Calculated properties

compound  symmetry  method  net moment [μB per atom]
Zr6CO2  P-31m  r²SCAN+rVV10  0.00
tetragonal CdAs2  I4122  r²SCANh  0.00